First-principles data

Zn2SnSiSb4 in I-4 by hybrid DFT (HSE06) -> highest zone-centre vibration of the computed cell 336.3 cm⁻¹
Sr2CuZn in R3m by hybrid DFT (HSE06) -> lowest optical phonon at the zone centre (negative if imaginary) 64.58 cm⁻¹
ordered In0.5Ga0.25Al0.25As in I-4 by DFT (LDA) (remark: doubtful: the result may owe much to the strain of another method's geometry) -> theoretical smallest direct gap 0.201 eV
TiNbCu4 in Immm by DFT (r2SCAN) -> density of states within about 0.4 eV of the Fermi level 0.448 states/eV per atom
barium hexafluorostannate (BaSnF6) in Cmme by SevenNet-l3i5+D3(BJ) (machine-learned potential) -> lowest optical phonon at the zone centre (negative if imaginary) -50.84 cm⁻¹
Nb4Rh4Sn3Sb (niobium rhodium tin antimonide) in P-43m, +1% (111) biaxial strain, out-of-plane dimension fixed by DFT (PBEsol) -> density of states within about 0.4 eV of the Fermi level 0.883 states/eV per atom, energy relative to the unstrained cell 4.579 meV/atom, mean in-plane stress, positive in tension 3.699 GPa
Hf3TiO8 in P-43m by DFT (PBEsol) -> formation energy -3.43 eV per atom
Pb6CdSe7 (lead cadmium selenide) in I4/mmm by hybrid DFT (HSE06) -> volume 28.6 Å³ per atom